Simulation summary

| Compound | Symmetry | Method | Remark | Total magnetic moment per atom [Bohr magnetons per atom] |
|---|---|---|---|---|
| FeSnSe₂O₆ | No. 1 | r2SCAN+U+rVV10 | - | 0.00 |
| Zn₂Al₅P₉ | No. 119 | DFT (r2SCAN) | - | 0.00 |
| CuSi₂ | No. 147 | DFT (r2SCAN) | - | 0.00 |
| CrSnF₇ | No. 15 | r2SCAN+U+rVV10 | - | 0.00 |
| CuSc₂GaO₆ | No. 12 | r2SCAN+U | - | 0.00 |
| NaCaCo2N2 | P42/nnm | DFT (r2SCAN) | - | 0.00 |
| Mn₃SiO₈ | No. 164 | DFT (r2SCAN) | - | 0.00 |
| CaSeO3 | R3c | DFT (r2SCAN) | - | 0.00 |
| CaCdVO₃Te | No. 1 | DFT (r2SCAN) | the magnetic order is undecided | 0.14 |
| Fe₆Rh₂Pt | No. 164 | DFT (r2SCAN) | - | 2.30 |
| RhGa₃P₂ | No. 194 | r2SCAN+rVV10 | - | 0.00 |
| V₄MnNi₁₀ | No. 71 | DFT (r2SCAN) | - | 0.00 |
| CdZnSn₂Sb₄ | No. 82 | r2SCAN+rVV10 | - | 0.00 |
| BaLaMoReO6 | C2/m | hybrid DFT (HSE06) | - | 0.00 |
| NbCo₃P₂ | No. 11 | r2SCAN+rVV10 | - | 0.33 |
| GeNb₂O₇ | No. 8 | r2SCAN+rVV10 | - | 0.00 |